DFT results

Task: estimate the r²SCAN+rVV10 result for a short-circuited metal-insulator-metal stack (metal: Pt(111), insulator: wurtzite Al0.67Sc0.33N(0001)) (8 cation planes thick, ordered alloy with zigzag chains of the rarer cation, fcc Pt strained to fit the film, abrupt single-domain model, with Ti in place of the metal of the electrode's first plane at its top interface, polarized away from the top interface, planes counted from the interface that the polarization points away from) (remark: not checked against measurements; an electrode reconstructed).
Answer: density of states at the Fermi level in cation plane 7 0.0091 per eV per cation and density of states at the Fermi level in cation plane 8 0.021 per eV per cation

Task: estimate the r²SCAN+rVV10 result for a short-circuited metal-insulator-metal stack (metal: Ir(111), insulator: wurtzite Al0.67Sc0.33N(0001)) (8 cation planes thick, ordered alloy with zigzag chains of the rarer cation, fcc Ir strained to fit the film, abrupt single-domain model, polarized from bottom to top, with one N moved from the film's outermost layer into the electrode at the bottom interface, one per 55 Å², neutral cell, planes counted from the interface that the polarization points away from) (remark: not checked against measurements).
Answer: density of states at the Fermi level in cation plane 7 0.0091 per eV per cation and density of states at the Fermi level in cation plane 8 0.032 per eV per cation

Q: What does r²SCAN+rVV10 give for a short-circuited metal-insulator-metal stack (metal: Mo(110), insulator: wurtzite Al0.67Sc0.33N(0001)) (8 cation planes thick, ordered alloy with zigzag chains of the rarer cation, bcc Mo strained to fit the film, abrupt single-domain model, polarized from bottom to top, with one N moved from the film's outermost layer into the electrode at the bottom interface, one per 83 Å², neutral cell, planes counted from the interface that the polarization points away from) (remark: not checked against measurements)?
A: The density of states at the Fermi level in cation plane 7 is 0.011 per eV per cation and the density of states at the Fermi level in cation plane 8 is 0.053 per eV per cation.

Task: estimate the r²SCAN+rVV10 result for a short-circuited metal-insulator-metal stack (metal: Au(001), insulator: wurtzite Al0.67Sc0.33N(0001)) (thickness 8 cation layers, zigzag-chain ordering of the minority cation, fcc-Au strained to the film's in-plane lattice, single domain, abrupt interfaces, P pointing from the first layer to the last) (remark: not checked against measurements).
Answer: density of states at the Fermi level in cation plane 7 0.0045 per eV per cation and density of states at the Fermi level in cation plane 8 0.022 per eV per cation

Task: estimate the r²SCAN+rVV10 result for a short-circuited metal-insulator-metal stack (metal: Al(111), insulator: wurtzite Al0.67Sc0.33N(0001)) (8 cation planes thick, ordered alloy with zigzag chains of the rarer cation, fcc Al strained to fit the film, abrupt single-domain model, polarized from bottom to top, with one N vacancy in the layer of cation plane 4 from the bottom, one per 55 Å², neutral cell, planes counted from the interface that the polarization points away from) (remark: not checked against measurements; an electrode reconstructed).
Answer: density of states at the Fermi level in cation plane 7 0.0086 per eV per cation and density of states at the Fermi level in cation plane 8 0.058 per eV per cation

Q: What does r²SCAN+rVV10 give for a shorted parallel-plate capacitor made of (0001)-oriented WZ Zn0.67Mg0.33O and (111)-oriented, nitrogen-terminated VN electrodes (8 cation monolayers, alloy ordered with zigzag chains of the minor cation, misfit taken up by straining the rocksalt VN, atomically abrupt interfaces, no domain walls, numbering starts at the interface with negative polarization charge) (remark: not checked against measurements; an electrode reconstructed)?
A: The density of states at the Fermi level in cation plane 7 is 0.0013 per eV per cation and the density of states at the Fermi level in cation plane 8 is 0.015 per eV per cation.

Task: estimate the r²SCAN+rVV10 result for a shorted FeCAP made of (001)-oriented Pca21 Hf0.5Zr0.5O2 and (100)-oriented, oxygen-terminated RuO2 electrodes (8 cation planes thick, ordered alloy, rutile RuO2 strained to fit the film, abrupt single-domain model, polarization counted from cubic fluorite, with 1/2 O removed and 1/2 F added for each outermost cation at its top interface, polarized toward the top interface, planes counted from the interface that the polarization points away from) (remark: not checked against measurements; an electrode reconstructed).
Answer: density of states at the Fermi level in cation plane 7 0.0015 per eV per cation and density of states at the Fermi level in cation plane 8 0.030 per eV per cation

Task: estimate the r²SCAN+rVV10 result for a ferroelectric o-phase (Pca21) Hf0.5Zr0.5O2 (001) layer between two grounded W (110) contacts (8 cation planes thick, ordered alloy, bcc W strained to fit the film, abrupt single-domain model, polarization counted from cubic fluorite, with Hf in place of all the outermost cations at its top interface, polarized away from the top interface, planes counted from the interface that the polarization points away from) (remark: not checked against measurements).
Answer: density of states at the Fermi level in cation plane 7 0.0079 per eV per cation and density of states at the Fermi level in cation plane 8 0.21 per eV per cation

Q: What does r²SCAN+rVV10 give for a short-circuited stack of SrO-ended SrRuO3(001) bottom electrode, tetragonal P4mm PbTiO3 (001) film and SrO-ended SrVO3(001) top electrode (17 cation planes thick, ending in TiO2, cubic perovskite SrRuO3 and cubic perovskite SrVO3 strained to fit the film, abrupt single-domain model, polarized away from the top interface, reached by spontaneous reversal from the opposite polarity, planes counted from the interface that the polarization points away from) (remark: not checked against measurements)?
A: The density of states at the Fermi level in cation plane 7 is 2.4e-07 per eV per cation, the density of states at the Fermi level in cation plane 8 is 1.8e-06 per eV per cation, the density of states at the Fermi level in cation plane 9 is 2e-06 per eV per cation, the density of states at the Fermi level in cation plane 10 is 1.5e-05 per eV per cation, the density of states at the Fermi level in cation plane 11 is 7.3e-05 per eV per cation and the density of states at the Fermi level in cation plane 12 is 0.00014 per eV per cation.

Task: estimate the r²SCAN+rVV10 result for a shorted capacitor of polar (Pca21) HfO2 (001) between Ti-ended TiN(111) electrodes (8 cation planes thick, rock-salt TiN strained to fit the film, abrupt single-domain model, polarization counted from cubic fluorite, with 1 O removed for each outermost cation at its top interface, polarized away from the top interface, planes counted from the interface that the polarization points away from) (remark: not checked against measurements).
Answer: density of states at the Fermi level in cation plane 7 0.018 per eV per cation and density of states at the Fermi level in cation plane 8 0.31 per eV per cation

Q: What does r²SCAN+rVV10 give for a ferroelectric o-phase (Pca21) Hf0.5Zr0.5O2 (001) layer between two grounded Mo (110) contacts (8 cation planes thick, ordered alloy, bcc Mo strained to fit the film, abrupt single-domain model, polarization counted from cubic fluorite, polarized from bottom to top, with one added H atom in the top electrode, one per 79 Å², neutral cell, planes counted from the interface that the polarization points away from) (remark: not checked against measurements)?
A: The density of states at the Fermi level in cation plane 7 is 0.0091 per eV per cation and the density of states at the Fermi level in cation plane 8 is 0.19 per eV per cation.

Task: estimate the r²SCAN+rVV10 result for a wurtzite-phase Zn0.67Mg0.33O (0001) layer between two grounded W-terminated WN (0001) contacts (8 cation planes thick, ordered alloy with zigzag chains of the rarer cation, NiAs-type WN strained to fit the film, single domain, planes counted from the interface that the polarization points away from) (remark: not checked against measurements; an interface reacted).
Answer: density of states at the Fermi level in cation plane 7 0.018 per eV per cation and density of states at the Fermi level in cation plane 8 0.058 per eV per cation